Calculated properties

Compound; Space group; Case; Functional; Remark; Isotropic ⁷³Ge hyperfine constant [MHz]; ⁷³Ge anisotropic hf coupling A_aniso (A∥ = A_iso + 2A_aniso) [MHz]
diamond-cubic germanium; Fd-3m, No. 227; fluorine interstitial defect neighboring a vacancy, at the measured lattice, charge 0, spin 1/2, about Cs symmetry, nucleus: Ge with 3 Ge at 2.46 to 2.57 Å and 1 F at 2.82 Å, 3.75 Å from the atom with the most spin, mean of 2 alike; DD-PBE0 on HSE06 geometries; "sensitive to the k-mesh; rough, as it's sensitive to the k-mesh; the isotropic part lacks core polarization"; -20.1; 0.38